DFT results

We ran detailed balance with unit sticking on r2SCAN+rVV10//rev-vdW-DF2 on cyclo[C(CH3)(SiH3)CHCHCHCH] adsorbed on Si-terminated PtSi(011) (axes b < a < c) (remark: the same calculation in rev-vdW-DF2 missed its lab check on binding energies) and found that its log10 k_des(200 °C) in s⁻¹ is -4.1, its log10 k_des(300 °C) in s⁻¹ is -0.2 and its log10 k_des(400 °C) in s⁻¹ is 2.6.
When the etch step CHF3(g) → CHF2 (near the surface, with no covalent bond to it) + F (on 1 Ni) (CHF3 breaking its C-F bond) on NiO(100) at zero adsorbate coverage (1.38 nm² surface cell) is calculated with rev-vdW-DF2//r2SCAN+rVV10 (remark: not checked against measurements; no Hubbard U), the E_ads of the reactant prior to reaction (more negative = stronger binding) is -0.23 eV.
We ran r2SCAN on GaAs (F-43m) with B on 6.25% of the Ga sites (1.4×10²¹ cm⁻³) (periodic array of neutral dopants, at the undoped r2SCAN lattice, no spin-orbit coupling) (remark: the same calculation in HSE06 missed its lab check) and found that its calculated energy gap change due to doping, between the band edges of host character is -0.151 eV.
We ran PBEsol on the step along [011] on the (100) surface of TiN [Fm-3m] (unreconstructed, one layer high, from the vicinal (5 -1 1) surface with terraces 7.4 Å wide, second lowest-energy edge termination in PBEsol at midway chemical potentials, whose least coordinated atom is Ti with 3 neighbours, with 0.5 fewer N atoms per period than the crystal and its terraces would have, mean over the N atoms with 5 neighbours within 2.53 Å) and found that its outward displacement from the bulk position normal to the vicinal surface is 0.06 angstrom and its mean bond-length relaxation (d − d_bulk)/d_bulk is -0.8 %.
We ran PBEsol on ZrO2:Sc (Pca2₁, 6.25% cation-site substitution, 1.56% of O sites vacant for charge balance) (+1% biaxial strain relative to the polar phase's (111) plane, lowest-energy orientation for this phase, one Zr30Sc2O63 SQS cell) (remark: not checked against measurements) and found that its smallest of the three pseudocubic lattice parameters is 5.064 angstrom, its intermediate pseudocubic lattice parameter is 5.103 angstrom and its longest pseudocubic lattice parameter is 5.266 angstrom.
We ran LAK on r2SCAN geometries on a Zn atom (bonded to 5 O; to 4 O without the defect; 3.98 Å from the defect) at an O vacancy (charge +2; the missing O was bonded to 2 In and 1 Zn; nearest metals In at 2.2 Å, In at 2.5 Å, Zn at 2.7 Å, Ga at 3.4 Å and Ga at 3.5 Å) in amorphous indium gallium zinc oxide with an atomic ratio of In:Ga:Zn = 1:3:2 (remark: such values missed their lab check; a learned potential made the glass; includes a lasting rearrangement of the glass) and found that its ⁶⁷Zn quadrupole coupling C_Q (eQV_zz/h) is -19.3 MHz.
We ran ωB97M-V//r2SCAN+rVV10 on the reaction CH3* + H* → CH4(g) (recombinative desorption) at two bonded surface atoms (Sc-CH3 and N-H) on otherwise bare GaN(10-10) (1.32 nm² surface cell) (remark: not checked against measurements) and found that its ΔE_rxn (separated products) is 0.79 eV.
When the reaction CH3C(C)CH* → CH3CC* + CH* on Al/Sc-terminated Al3Sc(111) is calculated with optB88-vdW//rev-vdW-DF2 (remark: the same calculation in rev-vdW-DF2 missed its lab check), the Ea from the adsorbed reactant is 1.22 eV.
When an O atom (bonded to 3 Zn; 2.60 Å from the defect) at interstitial H (charge -1; as H on metal; nearest metals Zn at 1.6 Å, Zn at 1.8 Å, Zn at 2.6 Å, Ga at 2.9 Å and Zn at 3.2 Å) in amorphous gallium-zinc oxide (1:5 Ga:Zn) is calculated with r2SCAN (remark: not checked against measurements; a learned potential made the glass; usually not the lowest form at this charge; without the cell's charged background, about 0.2 eV higher per unit of positive charge; with the core hole its sign may differ), the initial-state O 1s core-level binding energy shift relative to the O average in the defect-free film is -1.31 eV and the initial-state contribution to the O 1s binding energy shift, referenced to the same atom with no defect present is -0.37 eV.
We ran rev-vdW-DF2 on the reaction CH2NH2* → CH2* + NH2* on Ru(10-15) (remark: this method missed its lab check) and found that its Ea from the adsorbed reactant is 1.09 eV.
When gaseous MnH2 (name: manganese dihydride) is calculated with binary-encounter-Bethe (BEB) theory on Hartree-Fock orbitals with an ωB97M-V threshold (remark: not checked against measurements; Hartree-Fock's electronic state may differ from DFT's), the 10 eV total electron ionisation (EI) cross-section is 0.0170 Å², the 12 eV total electron ionisation (EI) cross-section is 0.421 Å², the 15 eV total electron ionisation (EI) cross-section is 1.29 Å², the 20 eV total electron ionisation (EI) cross-section is 2.44 Å², the 30 eV total electron ionisation (EI) cross-section is 3.76 Å² and the 50 eV total electron ionisation (EI) cross-section is 4.53 Å².
We ran ωB97M-V//r2SCAN+rVV10 on the reaction Zr(acac)3* + F* + Hacac(g) → Zr(acac)4* + HF(g) at a top Zr atom (originally bonded to 6 F) on β-ZrF4 (100) facet (1.54 nm² surface cell) (remark: not checked against measurements; a state may be metastable; crowded by its periodic images) and found that its energy change on ligand uptake is 0.64 eV.
When CrB-type BMo (monocrystalline, zero surface specularity, mean over crystallographic orientations) is calculated with r2SCAN + a Boltzmann size-effect model (remark: not checked against measurements; its bulk resistivity comes from a calculation that missed its lab check), the 295 K resistivity of a 5 nm-thick film is 20.6 μΩ cm, the 295 K resistivity of a 10 nm-thick film is 16.7 μΩ cm, the 295 K resistivity of a 20 nm-thick film is 14.8 μΩ cm and the 295 K resistivity of a 50 nm-thick film is 13.6 μΩ cm.
We ran r2SCAN+rVV10 on the etch step (*O)3SiF + SF4(g) → (*O)2SiF2 + *OSF3 (SF4 breaking the Si-O back bond) on α-cristobalite SiO2(101) with 4.9 single silanols per nm² (1.63 nm² cell) (remark: charges from the smooth valence density) and found that its transition-state Bader charge summed over all atoms of the incoming gas is -0.24 e and its total Bader charge Q of the gas-derived atoms in the adsorbed-product structure is -0.30 e.
When the point defect Sc_i in Si (spin magnetic moments of 1 and 2 μB in charge states +2 and +1, respectively) is calculated with HSE06 (remark: the spin is unsure; such values missed their lab check), the relaxation energy in charge state +2, from the equilibrium geometry of charge state +1 is 0.06 eV, the dimensionless Huang–Rhys coupling constant S for the defect relaxing in charge state +2 from its charge +1 geometry is 2.3, the effective phonon energy at charge +2, +2/+1 configuration coordinate is 27 meV, the relaxation energy in charge state +1, from the equilibrium geometry of charge state +2 is 0.06 eV, the dimensionless Huang–Rhys coupling constant S for the defect relaxing in charge state +1 from its charge +2 geometry is 2.2 and the effective phonon energy at charge +1, +2/+1 configuration coordinate is 26 meV.
When tricarbonyl(trimethylenemethane)ruthenium adsorbed on a full inhibitor layer of bis(dimethylamino)dimethylsilane (bound by SiMe2(NMe2)2 + H* → SiC4H12N* + C2H7N; 2.3 per nm²), less one molecule per cell, on hydroxylated (-111) surface of monoclinic ZrO2, with 4.5 bridging OH groups per nm² (1.33 nm² supercell) is calculated with transition-state theory on r2SCAN+rVV10 (remark: not checked against measurements; with estimated vibrations), the Arrhenius parameter Ea of molecular desorption at 250 °C is 0.98 eV, the log10(ν_des / s⁻¹) for desorption of the intact molecule at 250 °C is 17.2, the log10 of the molecular desorption rate constant in s⁻¹ at 150 °C is 5.6, the log10 of the molecular desorption rate constant in s⁻¹ at 250 °C is 7.8 and the log10 of the molecular desorption rate constant in s⁻¹ at 350 °C is 9.3.
We ran dielectric-dependent range-separated hybrid r2SCAN on substitutional Mo on the Hf site in freestanding 1T-HfS2 monolayer (remark: such values missed their lab check) and found that its (−/0) thermodynamic transition level above the valence band edge is 1.37 eV, its (−/0) thermodynamic transition level below the conduction band edge is 1.68 eV and its (0/-1) charge transition level relative to the vacuum level is -6.12 eV.
We ran r2SCAN+rVV10//rev-vdW-DF2 on the decomposition of *I2 to 2 *I over IrSi(011) with Si termination (axis convention b < a < c) (remark: not checked against measurements) and found that its reaction energy relative to isolated adsorbed species, without coadsorbate interactions is -1.94 eV.
When the gas-phase dissociative ionization e⁻ + SiH3(NEt2) → SiH3 + NEt2⁺ (rearranged) + 2 e⁻ is calculated with PBE0-D3(BJ)//ωB97X-D3(BJ) (remark: not checked against measurements), the reaction threshold energy from thermochemistry at 0 K is 8.71 eV.
We ran PBE0-D3(BJ) on the gas-phase reaction AsH2Me → AsH2 + Me and found that its length of the As-C bond to the dissociating ligand before dissociation is 1.971 angstrom, its Wiberg-Mayer bond order to the leaving group (total) is 1.01, its relaxed bond stiffness (inverse compliance) of the bond being cleaved is 241 N/m, its total Bader charge of the departing ligand in the reactant complex is -0.26 e and its electronic dissociation energy to unrelaxed fragments is 310 kJ/mol.
When the reaction MoCl5 → MoCl4* + Cl* at a full inhibitor layer of butylphosphonic acid (bound by BuPO3H2 + OH* → PC4H10O3* + H2O; 5.4 per nm²) on amorphous Al2O3 with 7.2 OH per nm² (1.11 nm² cell) is calculated with r2SCAN+rVV10 (remark: not checked against measurements; from a constrained structure, not a true saddle; one patch of a glass that a learned potential made; the reference layer relaxed to a lower form; the slab has a lower form), the ΔE‡ relative to the separated reactants is 9.08 eV, the ETS − EIS, with the adsorbed state as initial state (IS) is 9.60 eV and the increase in TS energy caused by the inhibitor, relative to the uninhibited surface, each at its best site is 10.84 eV.
When Au on Ni's site in MnP-type NiSi [Pnma] is calculated with PBEsol (remark: not checked against measurements), the ΔE^f (hydrostatic, ΔV/V0 = -1.5%) is 163 meV, the ΔE^f (hydrostatic, ΔV/V0 = +1.5%) is -156 meV, the strain-induced change in formation energy, (001) biaxial strain of -2% is 279 meV, the strain-induced change in formation energy, (001) biaxial strain of +2% is -238 meV, the change in defect formation energy at -1% strain under uniaxial stress along [100] is 36 meV and the change in defect formation energy at +1% strain under uniaxial stress along [100] is -35 meV.
When an F atom (in FS; bonded to S) of reacted SF6 (split into FS (on W) and 5 × F (on W)) on clean W(110) (surface concentration Γ = 0.88 nm⁻²) is calculated with RPBE ΔSCF on r2SCAN+rVV10 geometries (remark: its lab check passed, but had no case like this; other products may be lower), the binding energy Eb of the fluorine 1s level with respect to the Fermi energy after calibration to one experimental line is 682.91 eV.
We ran harmonic transition-state theory on rev-vdW-DF2 on the loss of one H atom from adsorbed SiH2F2 to the Co/Si-terminated CoSi(100) surface, leaving SiHF2* and H* (remark: this method missed its lab check on barriers; it probably has a faster way to split) and found that its log10 k_fwd (s⁻¹) at 200 °C is 11.1, its log10 k_fwd (s⁻¹) at 300 °C is 11.4, its log10 k_fwd (s⁻¹) at 400 °C is 11.7, its log10 of the reverse rate coefficient in s⁻¹ per surface site at 300 °C, for unit coverages of the reacting species is 10.1 and its log10 of the reaction probability per gas-surface collision at 300 °C is 0.0.